{"formula": "monoclinic Sb2I2F11(0 2 1)", "sg": "C2", "xc": "r2SCAN+rVV10", "specific surface energy [J m⁻²]": 0.21}
{"formula": "monoclinic Li2Sn2Se3", "sg": "C2/m", "xc": "r2SCAN", "bulk modulus B [GPa]": 23}
{"formula": "tetragonal GaVO4", "sg": "I-4", "xc": "r2SCAN", "density ρ [g cm⁻³]": 2.64, "energy relative to the most stable decomposition products [meV/atom]": 40, "cohesive energy of the solid [eV atom⁻¹]": 5.41}
{"formula": "orthorhombic YSc2S4", "sg": "Cmmm", "xc": "r2SCAN", "density ρ [g cm⁻³]": 3.48, "energy relative to the most stable decomposition products [meV/atom]": 80, "cohesive energy of the solid [eV atom⁻¹]": 5.64, "electronic DOS g(EF) [per eV per atom]": 0.26}
{"formula": "tetragonal PrBi2O4Br(0 0 1)", "sg": "P4/mmm", "xc": "r2SCAN+rVV10", "specific surface energy [J m⁻²]": 0.52}
{"formula": "tetragonal KLiTe", "sg": "P4/nmm", "xc": "HSE06+D3", "calculated lowest direct bandgap [eV]": 3.67, "density ρ [g cm⁻³]": 3.53, "energy relative to the most stable decomposition products [meV/atom]": -69}
{"formula": "Ca3Rh2Bi3", "sg": "Cmcm", "xc": "r2SCAN+rVV10", "mean atomic volume [A^3/atom]": 25.1}
{"formula": "CaGd2Te4", "sg": "C2/m", "xc": "HSE06", "calculated lowest direct bandgap [eV]": 1.85, "calculated E_gap with SO coupling [eV]": 1.28}
{"formula": "triclinic KMn(CO3)2", "sg": "P-1", "xc": "r2SCAN+U", "density ρ [g cm⁻³]": 2.90, "energy relative to the most stable decomposition products [meV/atom]": -27}
{"formula": "orthorhombic Hg2ZnS3", "sg": "Cmc2_1", "xc": "r2SCAN", "density ρ [g cm⁻³]": 6.59, "energy relative to the most stable decomposition products [meV/atom]": 27, "cohesive energy of the solid [eV atom⁻¹]": 2.34}
{"formula": "tetragonal ordered ZnSe0.75S0.25", "sg": "I-42m", "case": "temperature: 300, bands: hse06, carriers: electrons, doping: 19", "xc": "phonons at Γ and the response to a field (r2SCAN+rVV10)", "relative permittivity εr (static, AMSET input)": 9.1, "effective POP energy [meV]": 34}
{"formula": "LaAgZnAs2", "sg": "P3m1", "case": "(11-20) surface", "xc": "r2SCAN", "specific surface energy [J m⁻²]": 0.75}
{"formula": "GeSi2Te6", "sg": "C2/c", "xc": "r2SCAN+rVV10", "density ρ [g cm⁻³]": 4.99, "energy relative to the most stable decomposition products [meV/atom]": 59, "cohesive energy of the solid [eV atom⁻¹]": 3.20}
{"formula": "hexagonal Pd2Ge", "xc": "PBEsol", "formation energy from the elements [eV atom⁻¹]": -0.58}
{"formula": "tetragonal LaMn2Si2", "sg": "I4/mmm", "xc": "r2SCAN", "mean imaginary relative permittivity ε″ due to interband transitions in the 800–2500 nm range": 18.6, "volume-normalized absorption cross-section of a small spherical particle in water, averaged over λ = 700–1350 nm [μm² per μm³]": 4.2, "volume-normalized absorption cross-section of a small spherical particle in water, averaged over λ = 400–700 nm [μm² per μm³]": 12.6}
{"formula": "tetragonal Hg3BeS4", "sg": "I-42m", "case": "temperature: 300", "xc": "Boltzmann equation in PBEsol", "isotropic average of κph at T = 300 K from the Peierls-Boltzmann equation at the PBEsol level [W/(m K)]": 0.99, "lattice thermal conductivity along the least conductive direction at 300 K (BTE, PBEsol) [W/(m K)]": 0.85, "lattice thermal conductivity anisotropy κ_max/κ_min at 300 K (PBEsol, BTE)": 1.24, "PBEsol-BTE average phonon linewidth normalized by frequency at 300 K [%]": 5.40, "fraction of lattice thermal conductivity due to wave-like tunneling at 300 K from the Boltzmann transport equation with PBEsol [%]": 16.00}
{"formula": "beta-NbON", "xc": "HSE06", "total magnetic moment per atom [μB/atom]": 0.00}
{"formula": "Na4SnSe4", "sg": "P-421c", "xc": "r2SCAN+rVV10", "mean atomic volume [A^3/atom]": 26.4}
{"formula": "monoclinic Te2O5", "sg": "P2_1", "xc": "strained cells' stresses (r2SCAN+rVV10)", "longitudinal elastic constant cl (input to AMSET) [GPa]": 118}
{"formula": "trigonal BaGeTeO6", "sg": "P312", "case": "gap: G0W0", "xc": "the Bethe-Salpeter equation (on r2SCAN's bands, from G0W0's gap)", "calculated energy of the lowest optically active exciton (with Eg from G0W0) [eV]": 5.67}
{"formula": "GeSi2O6", "sg": "C2", "xc": "r2SCAN", "bulk modulus B [GPa]": 42}
{"formula": "monoclinic Mn3Ga2O8", "sg": "C2/m", "xc": "r2SCAN+U", "remark": "the magnetic order is undecided", "maximum local magnetic moment [μB]": 3.35, "magnetisation μ0M [T]": 0.93, "energy advantage of parallel spin alignment over the best alternative arrangement [meV per magnetic atom]": 1}
{"formula": "rhombohedral ZnInAsSe", "sg": "R3m", "xc": "r2SCAN+rVV10", "κph,a (300 K, r2SCAN BTE) [W/(m K)]": 9.84, "r2SCAN lattice thermal conductivity κL in the b direction at 300 K from the phonon Boltzmann equation [W/(m K)]": 9.84, "phonon thermal conductivity along the c axis at 300 K from r2SCAN Boltzmann transport calculations [W/(m K)]": 10.63, "MFP below which phonons contribute 50% of κ_lat at 300 K (r²SCAN, BTE) [nm]": 105.4, "r2SCAN-BTE orientationally averaged lattice thermal conductivity at 300 K in the isotopically pure limit [W/(m K)]": 10.24, "Γ_4ph/Γ_total of heat-carrying phonons at 300 K (r2SCAN, BTE) [%]": 16.3}
{"formula": "tetragonal ordered Mg0.25Cd0.5Zn0.25Te", "sg": "I-4", "xc": "HSE06", "mean atomic volume [A^3/atom]": 33.4}